Calculations on Ti2V2NiZn [I-4m2] with HSE06 (remark: doubtful: the cell and its end members may not have kept one structure) yield a formation energy referenced to the P4/mmm phases of Ti4NiZn and V4NiZn of 110.8 meV atom⁻¹.